Simulation summary

Formula; Space group; System; Functional; Remark; Surface energy σ [J/m^2]; expt.
ordered W₀.₅Mo₀.₅Si₂; Cmme; (110) slab, 3.9 Å thick film; DFT (PBE); -; 2.4; -
Ag; Fm-3m; (111) surface, 12.0 Å film; SCC-DFTB (tight binding); -; 1.1; Ag (Fm-3m): mean surface energy = 1.14 J/m² (crystal-vapor)
Zr₂Ga; I4/mcm; (101) slab, 4.2 Å thick film; MACE-MPA-0 (machine-learned potential); -; 1.6; -
fcc Ru; -; (111) slab, 11.0 Å thick film; DFT (PBEsol); doubtful: it includes the strain energy of another functional's geometry; 2.7; -
Ni3Bi4; C2/m; (001) surface, 10.9 Å film; r²SCAN+rVV10; doubtful: it includes the strain energy of another functional's geometry; 0.4; -
hexagonal Na₃Bi; P6₃/mmc; (101̄0) slab, 4.7 Å thick film; LAK; doubtful: it includes the strain energy of another functional's geometry; 0.4; -
MgAl2; Cmcm; (100) surface, 4.2 Å film; DFT (PBE); -; 0.8; -
Li₂AuSn; F4̄3m; (110) slab, 9.1 Å thick film; DFT (PBEsol); -; 0.8; -
Hf₃Ge₂; P4/mbm; (100) slab, 3.6 Å thick film; DFT (PBEsol); -; 2.4; -
NbW; Cmmm; (100) surface, 11.3 Å film; PET-OMAD-S (machine-learned potential); -; 3.3; -
3C-GaP; -; (110) slab, 9.7 Å thick film; CHGNet 0.3.0 (machine-learned potential); -; 0.4; surface energy = 1.5 J/m² (single crystal, (110) face, indentation bend fracture)
RuMnO₄; Cmmm; (010) slab, 6.4 Å thick film; MACE-MPA-0 (machine-learned potential); -; 0.3; -
Hf₄CN₃; C2/m; (010) slab, 6.4 Å thick film; SevenNet-0 (machine-learned potential); -; 2.3; -
ZrSnSe4; Imma; (110) surface, 8.2 Å film; MS2; doubtful: it includes the strain energy of another functional's geometry; 0.3; -
ordered ZrPtGe₀.₅Si₀.₅; R3m; (112̄0) slab, 8.7 Å thick film; DFT (PBE); -; 1.9; -
alpha-Ga₂O₃; -; (0001) slab, 9.0 Å thick film; r²SCAN+D3(BJ); doubtful: it includes the strain energy of another functional's geometry; 1.7; -
B1 MgO; -; (001) slab, 8.4 Å thick film; PET-OMat-S+D3(BJ) (machine-learned potential); -; 1.4; surface energy = 1.2 J/m² (rock-salt, (001) face)
bcc In; -; (111) slab, 5.5 Å thick film; r²SCAN+SOC; -; 0.3; In (I4/mmm): mean surface energy = 0.63 J/m² (generally measured just below the melting point)
ordered Cd₀.₅Zn₀.₅S₀.₅Se₀.₅; R3m; (112̄0) slab, 8.1 Å thick film; PET-OMAD-S+D3(BJ) (machine-learned potential); -; 0.6; -
rock-salt ScN; Fm-3m; (001) surface, 20.3 Å film; DFT (PBE); -; 1.2; -
baddeleyite (ZrO₂); -; (010) slab, 7.9 Å thick film; rigid-ion Morse (force field); -; 3.8; ZrO2 (monoclinic, P21/c): mean surface energy = 1.9 J/m² (surface enthalpy, derived from experimental data)
monoclinic ZnWO₄; -; (001) slab, 5.0 Å thick film; PET-OMat-S (machine-learned potential); -; 0.7; -
Ta₂NbC₃; P3̄m1; (101̄0) slab, 8.2 Å thick film; DFT (PBEsol); -; 3.7; -
AlN; Fm3̄m; (110) slab, 10.0 Å thick film; DFT (PBE); doubtful: it includes the strain energy of another functional's geometry; 3.2; -
Cs2SnI6; Fm-3m; (111) surface, 7.0 Å film; DFT-LDA; -; 0.1; -
ZnGePAs; R3m; (11-20) surface, 8.0 Å film; PET-OMat-S (machine-learned potential); -; 0.4; -
PtSiS; P2₁3; (001) slab, 11.7 Å thick film; r2SCAN meta-GGA; doubtful: it includes the strain energy of another functional's geometry; 1.2; -
WZ AlAs; -; (112̄0) slab, 10.1 Å thick film; PET-MAD-S 1.6 (machine-learned potential); -; 0.8; -
B₂NP; R3m; (112̄0) slab, 4.4 Å thick film; DFT (PBE); -; 0.9; -
RuIrSi₄; R3̄m; (112̄0) slab, 5.7 Å thick film; DFT (PBEsol); -; 1.6; -
monoclinic HfO₂; -; (010) slab, 7.8 Å thick film; DFT (PBEsol); -; 2.7; -
MoGe₂; Pnma; (100) slab, 6.3 Å thick film; DFT-LDA; doubtful: it includes the strain energy of another functional's geometry; 2.1; -